Calculated properties

Sr₂CuO₃(001) slab in Immm, no. 71, O termination above Sr by DFT (r2SCAN) → tensile surface stress averaged over directions 1.9 N/m
sodalite-type Mg₄P₆N₁₂S, neutral missing nitrogen atom, under nitrogen-rich conditions by DFT (r2SCAN) → unrelaxed formation energy 4.38 eV, change of net moment 1 μB
rock-salt MgO in Fm-3m, no. 225, migration of the Al_Mg–V_Mg pair, 1- charge state by hybrid DFT (HSE06) → migration barrier (in all three dimensions) 2.18 eV, top of the highest hop in which the guest moves 2.18 eV
TcAl₆(001) slab in Cmcm, no. 63, half a plane of Al termination above 2 Al by DFT (r2SCAN) → work function 4.46 eV
CuAlCl₄ in P-42c, no. 112, magnesium substitutional on copper by r²SCAN with HSE06 band edges → zero phonon line (hole capture at charge -1) 2.84 eV, relaxation energy (hole capture at charge -1) 1.03 eV, mean phonon energy (hole capture at charge -1) 32 meV, lower bound on the Huang Rhys factor (hole capture at charge -1) 31.9, classical barrier to nonradiative capture (hole capture at charge -1) 0.79 eV, emission peak if radiative (hole capture at charge -1) 1.81 eV
SrTi₂O₅(100) slab in Cmcm, no. 63, SrTi₂O₅ termination above SrTi₂O₅, from the bulk band edges by hybrid DFT (HSE06) → ionization potential 6.41 eV
Zr₂Ir(101) slab in I4/mcm, no. 140, Zr termination above Ir by DFT (r2SCAN) → tensile surface stress averaged over directions 2.0 N/m
Zr₅Ge₃(10-11) slab in P6₃/mcm, no. 193, half a plane of Zr termination above Ge by DFT (r2SCAN) → outer atoms move out from slab middle (Zr) -0.27 Å
K₂SnBr₆(201) slab in P4/mnc, no. 128, half a plane of Br termination above half a plane of Br, half a plane of K₂Br₂, half a plane of Br, Sn, half a plane of Br and K₂Br₂, from the bulk band edges by hybrid DFT (HSE06) → electron affinity 4.89 eV
Y₂Mo₄O₁₅ in P2₁/c, no. 14, carbon substitutional on oxygen, 4e position (0.26, 0.64, 0.38), grown under conditions most conducive to this defect by r²SCAN with HSE06 band edges (remark: further charges may be stable) → formation energy with Fermi level at valence band top (charge -2) 14.51 eV
In₂TiO₅(100) slab in Pnma, no. 62, O termination above In, O, O and InTi, from the bulk band edges by DFT (r2SCAN) → ionization potential 7.28 eV
NaCl-type SrTe, missing tellurium atom by DD-RSH-CAM (remark: further charges may be stable) → transition level above valence band (+2/+1) 1.42 eV, transition level below conduction band (+2/+1) 1.48 eV, transition level above valence band (+1/0) 2.34 eV, transition level below conduction band (+1/0) 0.57 eV
thortveitite-type Sc₂Si₂O₇, silicon interstitial by r²SCAN with HSE06 band edges (remark: further charges may be stable) → unpaired electrons (charge +4) 0.00, unpaired electrons (charge +2) 0.00, unpaired electrons (charge +1) 1, unpaired electrons (charge 0) 0.00
GaAl3O6 in P-1, interstitial Al by DD-RSH-CAM → transition level above valence band (+3/+1) 5.50 eV, transition level below conduction band (+3/+1) 2.31 eV
Gd₃CoNi(100) slab in C2/m, no. 12, Ni termination above Gd by DFT (r2SCAN) → outer atoms move out from slab middle (Ni) -0.21 Å
HoB12 in Fm-3m, (111) surface, ending in 6 B over 3 B by DFT (r2SCAN) → work function 6.19 eV [lab value: HoB12 (phase not stated): work function = 4.43 eV (compact sample, effective value at 1900 K, thermionic emission)]
8H-SiC, interstitial hydrogen, at the allowed chemical potentials that minimize its formation energy by r²SCAN with HSE06 band edges → formation energy with Fermi level at valence band top (charge +1) 1.30 eV, formation energy with Fermi level at valence band top (charge 0) 3.72 eV, formation energy with Fermi level at valence band top (charge -1) 4.88 eV
monoclinic HfO2 in P21/c, N on O's site next to Ti on Hf's site by hybrid DFT (HSE06) (remark: the host may rearrange around N_O–Ti_Hf(+5); shallow levels aren't counted) → highest stable charge 5 e
GdTi₀.₅Mn₀.₅O₃ in Pnma, no. 62, random-alloy phase by hybrid DFT (HSE06) → theoretical band gap 1.15 eV
MgCd7O8 in P3m1, interstitial Cd by DD-RSH-CAM (remark: further charges may be stable) → transition level above valence band (+2/+1) 2.13 eV, transition level below conduction band (+2/+1) 0.08 eV, transition level above valence band (+1/0) 2.19 eV, transition level below conduction band (+1/0) 0.02 eV
Au2O(SeO3)2 in Pba2, N on O's site, site 4c at 0.12 0.62 0.36 by r²SCAN+rVV10 with HSE06 band edges → transition level above valence band (+1/0) 0.38 eV, transition level below conduction band (+1/0) 2.62 eV, transition level above valence band (0/-1) 1.98 eV, transition level below conduction band (0/-1) 1.02 eV
Mg₂AuGaSe₄(001) slab in I-42m, no. 121, half a plane of Mg termination above 2 Se, from the bulk band edges by hybrid DFT (HSE06) → ionization potential 6.93 eV
Zn₄BeS₅(1110) slab in I-4m2, no. 119, Zn₄BeS₅ termination above Zn₄BeS₅, from the bulk band edges by DFT (r2SCAN) → ionization potential 6.30 eV
Ba₃RuO₆(11-1) slab in C2/m, no. 12, O termination above Ba and, on the other side, O termination above BaRuO₂ by DFT (r2SCAN) → mean surface energy 0.58 J/m², mean tensile surface stress averaged over directions 0.2 N/m